According to optB88-vdW//r²SCAN+rVV10, the reaction C2H5S* → C2H4 + SH* at a full inhibitor layer of diethyl disulfide (bound by Et2S2 → 2 C2H5S*; 2.6 per nm²) on bare molybdenum(110) (lateral cell area: 1.54 nm²) (remark: r2SCAN+rVV10 missed its lab check on layers' densities and losses; from a constrained structure, not a true saddle; the saddle may be that of another motion) has an activation energy of 1.09 eV. According to ωB97M-V//r²SCAN+rVV10, the reaction Ru(chd)(CO)2* + H2 → RuH(CO)2(chd·H)* (and then RuC8H10O2 leaves to the gas) on amorphous Al2O3 with 7.2 OH/nm² after Ru(chd)(CO)3 → Ru(chd)(CO)2* + CO (lateral cell area: 1.11 nm²) (remark: not checked against measurements; one patch of a glass that a learned potential made; the saddle covers only part of the step; the saddle may be that of another motion; the slab has a lower form) has an activation barrier relative to the adsorbed state of 0.82 eV and a transition-state energy relative to the separated reactants of 0.69 eV. At the r²SCAN+rVV10 level, the reaction O-H* + Ru(PhEt)(Et-chd) → O-Ru(PhEt)(Et-chd·H)* (Ru(PhEt)(Et-chd) = (1-ethyl-1,4-cyclohexadiene)(ethylbenzene)ruthenium) on amorphous MoO3 with 4.1 OH/nm² (model of the native oxide on Mo) (lateral cell area: 1.46 nm²) (remark: this method missed its lab check on barriers; a lower path may exist; from a constrained structure, not a true saddle; one patch of a glass that a learned potential made) shows an activation barrier relative to the adsorbed state of 2.04 eV and a transition-state energy relative to the separated reactants of -0.29 eV. According to r²SCAN+rVV10, the reaction MoCl5 → MoCl4* + Cl* at a full inhibitor layer of isopropanol (bound by iPrOH → C3H7O* + ½ H2; 5.0 per nm²) on clean TiN (100) facet (lateral cell area: 1.78 nm²) (remark: not checked against measurements; from a constrained structure, not a true saddle; the adsorbed precursor is ionized, so this holds only at about one per cell) has an activation barrier relative to the adsorbed state of 0.17 eV. According to optB88-vdW//r²SCAN+rVV10, the reaction N-H* + Ru(EtCp)2 → N-Ru(EtCp)* + EtCpH (Ru(EtCp)2 = bis(ethylcyclopentadienyl)ruthenium) at a full inhibitor layer of 1,2-ethanedithiol (bound by ethanedithiol + NH2* → C2H5S2* + NH3; 3.4 per nm²) on amorphous Si3N4 with surface densities of 4.3 NH2 and 4.3 NH per nm² (lateral cell area: 1.16 nm²) (remark: not checked against measurements; an unconfirmed saddle; crowded by its periodic images; its edge-sharing tetrahedra may be unusually reactive; one patch of a glass that a learned potential made; the reference layer relaxed to a lower form; the slab has a lower form) has an activation barrier relative to the adsorbed state of 3.18 eV. According to r²SCAN+rVV10, the reaction Ge-H* + SiH3Cl → Ge-Cl* + SiH4 on Si0.5Ge0.5(100)-(2×1), with one H on each dimer atom (1.22 nm² cell) (remark: this method missed its lab check on barriers; one random arrangement of the alloy) has an activation barrier relative to the adsorbed state of 1.58 eV and a transition-state energy relative to the separated reactants of 1.31 eV. According to rev-vdW-DF2//r²SCAN+rVV10, the reaction C8H17S* → C8H16 + SH* at a full inhibitor layer of 1-octanethiol (bound by OctSH → C8H17S* + ½ H2; 5.7 per nm²) on bare ruthenium(0001) (lateral cell area: 1.57 nm²) (remark: r2SCAN+rVV10 missed its lab check on layers' densities and losses) has an activation energy of 1.53 eV, a ΔE_rxn to the adsorbed products of 1.18 eV, a reaction energy ΔE, products fully separated of 2.28 eV and a reaction energy for desorption of the gaseous product of 1.10 eV. According to optB88-vdW//r²SCAN+rVV10, the reaction MoCl5 → MoCl4* + Cl* at a full inhibitor layer of imidazole (bound by imidazole → C3H3N2* + ½ H2; 6.1 per nm²) on bare tungsten(110) (lateral cell area: 1.48 nm²) (remark: not checked against measurements; the adsorbed precursor is ionized, so this holds only at about one per cell; the inhibitors move aside, over an unknown barrier) has an activation barrier relative to the adsorbed state of 1.88 eV. According to ωB97M-V//r²SCAN+rVV10, the reaction Ru(C6H6)* + H2 → RuH(C6H6·H)* on hydroxylated monoclinic ZrO2(-111), with 4.5 bridging OH per nm², carrying the product of Ru(C6H6)(chd) → Ru(C6H6)* + chd (lateral cell area: 1.33 nm²) (remark: not checked against measurements; a lower path may exist) has an activation barrier relative to the adsorbed state of 0.54 eV and a transition-state energy relative to the separated reactants of 0.35 eV. At the rev-vdW-DF2//r²SCAN+rVV10 level, the reaction MoF5* + H2 → MoHF4* + HF on disordered RuO2 layer on Ru(0001), with 3.8 OH per nm² (a model of ruthenium's native oxide), carrying the product of O-H* + MoF6 → O-MoF5* + HF (lateral cell area: 1.57 nm²) (remark: not checked against measurements; its electronic state is in doubt; one patch of a glass that a learned potential made; the precursor's own reaction is doubtful) shows an activation barrier relative to the adsorbed state of 1.24 eV and a transition-state energy relative to the separated reactants of 1.12 eV. According to RPBE//r²SCAN+rVV10, the reaction Co(CO)3(NO) → O* + C3CoNO3* on bare Co(0001) (0.84 nm² cell) (remark: r2SCAN+rVV10 missed its lab check on barriers) has an activation barrier relative to the adsorbed state of 0.84 eV and a transition-state energy relative to the separated reactants of 0.23 eV. At the HSE06-D3(BJ)//r²SCAN+rVV10 level, the reaction Ru(tmm)(CO)3 → Ru(tmm)(CO)2* + CO (Ru(tmm)(CO)3 = tricarbonyl(trimethylenemethane)ruthenium) on Cl-terminated Si(100)-(2×1), one Cl per surface dimer atom (lateral cell area: 1.18 nm²) (remark: r2SCAN+rVV10 missed its lab check on barriers) shows an activation barrier relative to the adsorbed state of 1.96 eV and a transition-state energy relative to the separated reactants of 1.57 eV. According to HSE06-D3(BJ)//r²SCAN+rVV10, the reaction Ru(acac)2* + H2 → RuH(acac)* + Hacac on AlN(0001), with NH2 on three in four of the top Al atoms and NH3 on the rest, carrying the product of N-H* + Ru(acac)3 → N-Ru(acac)2* + Hacac (1.00 nm² cell) (remark: not checked against measurements; a lower path may exist; the polar slab has an unscreened field; the precursor's own reaction is doubtful) has an activation barrier relative to the adsorbed state of 1.00 eV and a transition-state energy relative to the separated reactants of 0.89 eV. At the RPBE//r²SCAN+rVV10 level, the reaction Ru(dmbd)(CO)3 → C9H9O3Ru* + H* (by C-H scission; Ru(dmbd)(CO)3 = tricarbonyl(2,3-dimethylbutadiene)ruthenium) on bare WC(0001) with W termination (lateral cell area: 0.88 nm²) (remark: r2SCAN+rVV10 missed its lab check on barriers; a lower path may exist; crowded by its periodic images) shows an activation barrier relative to the adsorbed state of 1.13 eV and a transition-state energy relative to the separated reactants of -1.35 eV. According to RPBE//r²SCAN+rVV10, the reaction Mo(cht)(CO)3 → C10H7MoO3* + H* (by C-H scission, on the surface's metal atoms; Mo(cht)(CO)3 = tricarbonyl(cycloheptatriene)molybdenum) on bare cubic TaN(100), distorted (1.54 nm² cell) (remark: r2SCAN+rVV10 missed its lab check on barriers; a structure isn't fully relaxed; its electronic state is in doubt; the adsorbed molecule has a nearly broken bond; the ideal slab's distortion is peculiar to this cell) has an activation barrier relative to the adsorbed state of 1.00 eV. According to rev-vdW-DF2//r²SCAN+rVV10, the reaction N-H* + Ru(PhEt)(Et-chd) → N-Ru(Et-chd)(PhEt·H)* (Ru(PhEt)(Et-chd) = (1-ethyl-1,4-cyclohexadiene)(ethylbenzene)ruthenium) on a-Si2N2O (NH2: 1.7 nm⁻², OH: 3.4 nm⁻², NH: 3.4 nm⁻²) (lateral cell area: 1.18 nm²) (remark: r2SCAN+rVV10 missed its lab check on barriers; a lower path may exist; crowded by its periodic images; its edge-sharing tetrahedra may be unusually reactive; one patch of a glass that a learned potential made; the slab has a lower form) has an activation barrier relative to the adsorbed state of 2.04 eV and a transition-state energy relative to the separated reactants of 1.20 eV. According to ωB97M-V//r²SCAN+rVV10, the reaction Mo(CO)6 → MoC6O6* (in which its C bonds to the surface's O) on bare amorphous HfO2 (1.19 nm² cell) (remark: r2SCAN+rVV10 missed its lab check on barriers; one patch of a glass that a learned potential made) has an activation barrier relative to the adsorbed state of 0.63 eV and a transition-state energy relative to the separated reactants of -0.59 eV. According to RPBE//r²SCAN+rVV10, the reaction C4H9S* + H2O → BuSH + OH* at a full inhibitor layer of butanethiol (bound by BuSH → C4H9S* + H*; 5.1 per nm²) on bare C54-TiSi2(001) (1.57 nm² cell) (remark: r2SCAN+rVV10 missed its lab check on layers' densities and losses; a higher saddle may lie on the way; the slab has a lower form) has an activation barrier relative to the adsorbed state of 0.45 eV and a transition-state energy relative to the separated reactants of 0.73 eV. At the r²SCAN+rVV10 level, the reaction Co(C5H5)* + H2 → CoH(C5H5)* + H* (with that H on an atom that held the fragment) on methylated amorphous SiO2 (a model of SiOCH), with 2.8 Si-CH3 and 1.4 OH per nm², carrying the product of O-H* + CoCp2 → O-Co(C5H5)* + CpH (lateral cell area: 1.45 nm²) (remark: not checked against measurements; a spin crossing wasn't calculated; one patch of a glass that a learned potential made; the precursor's own reaction is doubtful; the slab may have a lower form) shows an activation barrier relative to the adsorbed state of 0.86 eV and a transition-state energy relative to the separated reactants of 0.53 eV. According to ωB97M-V//r²SCAN+rVV10, the reaction Ge-H* + SiCl4 → Ge-Cl* + SiHCl3 on H-terminated Ge(100)-(2×1), one H per surface dimer atom (lateral cell area: 1.28 nm²) (remark: r2SCAN+rVV10 missed its lab check on barriers) has an activation barrier relative to the adsorbed state of 1.68 eV and a transition-state energy relative to the separated reactants of 1.24 eV. According to r²SCAN+rVV10, the reaction RuCpEt(CO)2 → C9H9O2Ru* + H* (by C-H scission; RuCpEt(CO)2 = dicarbonyl(cyclopentadienyl)(ethyl)ruthenium) on wz-CoO(0001) with 5.7 bridging OH nm⁻², as a model of the native oxide on cobalt (lateral cell area: 1.40 nm²) (remark: this method missed its lab check on barriers; a lower path may exist) has an activation barrier relative to the adsorbed state of 1.26 eV and a transition-state energy relative to the separated reactants of 0.39 eV. At the r²SCAN+rVV10 level, the reaction MoOF3* + H2 → MoHF3(OH)* on amorphous Ta2O5 with 4.7 OH/nm², functionalized by O-H* + MoOF4 → O-MoOF3* + HF (lateral cell area: 1.27 nm²) (remark: not checked against measurements; one patch of a glass that a learned potential made; the precursor's own reaction is doubtful; the slab has a lower form) shows an activation barrier relative to the adsorbed state of 2.25 eV, a transition-state energy relative to the separated reactants of 2.19 eV and an energy of the adsorbed products relative to the separated reactants of 1.08 eV. At the RPBE//r²SCAN+rVV10 level, the reaction Ru(acac)2(CO)2 → Ru(acac)(CO)2* + acac* (Ru(acac)2(CO)2 = bis(acetylacetonato)dicarbonylruthenium) on bare Pt(111) (1.67 nm² cell) (remark: r2SCAN+rVV10 missed its lab check on barriers; a higher saddle may lie on the way; its electronic state is in doubt; the adsorbed molecule has a nearly broken bond; the saddle may be that of another motion) shows an activation barrier relative to the adsorbed state of 0.91 eV. At the rev-vdW-DF2//r²SCAN+rVV10 level, the reaction Ru(dmbd)(CO)3 → Ru(dmbd)(CO)2* + CO (Ru(dmbd)(CO)3 = tricarbonyl(2,3-dimethylbutadiene)ruthenium) on SiC (4H polytype, (0001) surface, one OH bound to each top Si) (lateral cell area: 0.98 nm²) (remark: r2SCAN+rVV10 missed its lab check on barriers; from a constrained structure, not a true saddle; on the hexagonally stacked one of this polytype's two terraces) shows an activation barrier relative to the adsorbed state of 2.00 eV and a transition-state energy relative to the separated reactants of 1.50 eV. According to optB88-vdW//r²SCAN+rVV10, the reaction Ru(EtCp)2 → Ru(EtCp)* + EtCp* (Ru(EtCp)2 = bis(ethylcyclopentadienyl)ruthenium) on clean (010) surface of orthorhombic NiSi (Pnma, b < a and b < c) (lateral cell area: 1.13 nm²) (remark: r2SCAN+rVV10 missed its lab check on barriers; a higher saddle may lie on the way; crowded by its periodic images; the adsorbed molecule has a nearly broken bond; the slab has a lower form) has an activation barrier relative to the adsorbed state of 0.37 eV. At the rev-vdW-DF2//r²SCAN+rVV10 level, the reaction [C4H9S]* + MoCl5 → Cl* + [C4H9S]MoCl4 at a full inhibitor layer of butanethiol (bound by BuSH → C4H9S* + ½ H2; 7.0 per nm²) on bare rhodium(111) (lateral cell area: 0.99 nm²) (remark: not checked against measurements; a surface atom is drawn up, over an unknown barrier; an inhibitor lifts off the surface, over an unknown barrier; from a constrained structure, not a true saddle; its electronic state is in doubt; r2SCAN+rVV10's magnetism here may be an artefact; the adsorbed precursor is ionized, so this holds only at about one per cell) shows an activation barrier relative to the adsorbed state of 3.93 eV.